Simulation summary

SbScSeTe2 (Cm) by PBE+D3(BJ) => formation energy per atom -0.68 eV per atom
Pt2S6Sn (P-31m), (0001) plane strained biaxially by +1% by HSE06@PBE => calculated minimum direct energy gap 1.457 eV
ZrSiO4 (zirconium(IV) silicate) (P2_1), at the lattice parameters of ZrTiO4 by DFT (LDA) => direction-averaged hole mass m_h (harmonic mean) 1.751 m0
WMo (Amm2), -0.75% uniaxial strain along [010] by DFT (LDA) => mean density of states in a window of roughly ±0.2 eV centred on E_F 0.548 states/eV per atom
InMg10Tl (C2), (001)-plane biaxial strain: -3.6%, cell clamped out of plane by DFT-PBE => mean density of states in a window of roughly ±0.4 eV centred on E_F 0.383 states/eV per atom, elastic strain energy 17.78 meV/atom, average in-plane normal stress (+ tensile, − compressive) -3.709 GPa
AsAu3ClCs (P3m1) by PET-MAD-S 1.6+D3(BJ) (machine-learned potential) (remark: doubtful: it relaxed to a cell whose proportions differ from the given one's by over 8%; without LO-TO splitting) => top zone-centre optical mode 262 cm-1
CaHg2Sb2 (I4/mmm), at 2 GPa by DFT-PBEsol => mean density of states in a window of roughly ±0.2 eV centred on E_F 0.484 states/eV per atom
Cd6S2SeTe3 (P31m) by SevenNet-0 (machine-learned potential) => cell volume per atom 31.7 Å3/atom
Hf2N5W3 (R-3m) by optB88-vdW (remark: doubtful: it includes the strain energy of another functional's geometry) => formation energy per atom -0.72 eV per atom
SnO (tin(II) oxide) (Pnma) by rVV10 => Debye temperature Θ_D from the average sound velocity 173.2 K; vs observed: SnO (P4/nmm): Debye temperature = 229 K (for Sn, Mössbauer Debye temperature of Sn site, Mössbauer spectroscopy)
C3MoSi2 (Imm2), uniaxial strain ε = -1.5% along [100] by DFT (LDA) => mean density of states in a window of roughly ±0.2 eV centred on E_F 0.417 states/eV per atom
O8Si3Sn (R3m), at p = 5 GPa by DFT (LDA) => lattice parameter a 5.331 angstrom, c 27.12 angstrom, density ρ 2.470 g cm⁻³, average distance from each atom to its closest neighbor 1.608 angstrom, shortest O nearest-neighbour distance 1.567 angstrom, first-shell O bond distance (max.) 1.614 angstrom
α-wolfram by DFT-PBEsol => single-crystal elastic constant C44 155.9 GPa, Hill-averaged Poisson ratio 0.288, polycrystalline P-wave velocity 5.268 km s⁻¹, isotropic aggregate V_S 2.876 km s⁻¹, Debye temperature Θ_D from the average sound velocity 381.7 K; vs observed: C44 = 151.4 GPa (single crystal), Poisson's ratio = 0.278 (isotropic-solid value), longitudinal speed of sound = 5.22 km/s (ultrasonic), transverse speed of sound = 2.86 km/s (298 K), Debye temperature = 400 K (bcc)
Fe4Ni (Fmmm), (001) plane strained biaxially by +1% by DFT-PBEsol => lattice parameter a 2.858 angstrom, cell parameter along the b axis 3.949 angstrom, c 19.42 angstrom, density ρ 8.546 g cm⁻³, average distance from each atom to its closest neighbor 2.408 angstrom, shortest Fe nearest-neighbour distance 2.404 angstrom
CdHgTe2 (Pmc2_1) by Stillinger-Weber (force field) => cell volume per atom 33.8 Å3/atom
Sr2GaTaO6 (Fm-3m), +3% biaxial strain in the (110) plane by DFT-PBEsol => density ρ 6.796 g cm⁻³, average distance from each atom to its closest neighbor 2.136 angstrom, shortest Ta nearest-neighbour distance 1.985 angstrom, first-shell Ta bond distance (max.) 2.006 angstrom, perpendicular strain ε_⊥ along the (110) normal -2.010 %
Ge3Ni3PdSi (Pm), uniaxial strain ε = +1.2% along [100] by DFT (LDA) => mean density of states in a window of roughly ±0.2 eV centred on E_F 0.311 states/eV per atom, σ_uniaxial (tensile > 0) 2.051 GPa
Li2NiH4 (I4/mmm) by DFT-PBE => Debye temperature Θ_D from the average sound velocity 421.4 K
As3Ga2In (Imm2), at p = 2 GPa by DFT-HSE06 => calculated E_g 1.16 eV
B2 MnNi by DFT-r2SCAN => mean density of states in a window of roughly ±0.2 eV centred on E_F 0.487 states/eV per atom, average v_F 4.908 10⁵ m/s, spin polarisation of the electronic states near the Fermi level -37.09 %, maximum local spin moment 3.823 μB
O6PbSnTi2 (P4/mmm) by MACE-MPA-0 (machine-learned potential) => cell volume per atom 12.4 Å3/atom
TiSiO4 (titanium orthosilicate) (Cmmm) by SCAN => cell volume per atom 9.1 Å3/atom
LuCuNBr (P3m1), on the lattice of LuCuNI by DFT-PBE => lowest optical phonon frequency at Γ (imaginary shown as negative) -57.31 cm-1
HfNiSi2 (P4/mmm), at the lattice parameters of TiNiSi2 by DFT-PBE => mean density of states in a window of roughly ±0.2 eV centred on E_F 0.380 states/eV per atom, average v_F 5.598 10⁵ m/s, maximum local spin moment 0.000 μB
NbRhCo2 (P4/mmm) by DFT-r2SCAN => mean density of states in a window of roughly ±0.2 eV centred on E_F 0.693 states/eV per atom, average v_F 3.533 10⁵ m/s
ZnNi2O4 (Fd-3m), spins alternating (001) planes by DFT-PBEsol => density ρ 6.034 g cm⁻³, average distance from each atom to its closest neighbor 1.921 angstrom
In2GaAlAs3P (Cm), +2.4% biaxial strain in the (001) plane, other dimensions held by DFT-PBEsol => average distance from each atom to its closest neighbor 2.489 angstrom, shortest P nearest-neighbour distance 2.388 angstrom, first-shell P bond distance (max.) 2.589 angstrom
Ba2O6SnTi (P4/mmm), uniaxial strain ε = +2% along [100] by DFT (LDA) => calculated E_g 2.22 eV
SiSn (Imm2) by GFN1-xTB (tight binding) => Debye temperature Θ_D from the average sound velocity 225.3 K
Co3NiSi8 (Pm-3m), (110) plane strained biaxially by -3% by PET-OMAD-S (machine-learned potential) => elastic strain energy 24.93 meV/atom, average in-plane normal stress (+ tensile, − compressive) -11.04 GPa
LiAsO3 (lithium metaarsenate) (R-3c) by DFT-PBEsol (remark: doubtful) => mean distance between the arsenic site and the 3 closest atoms 1.666 angstrom
Ag2As2HgS6Zn (P1) by DFT-PBEsol => electron band mass 0.57 m0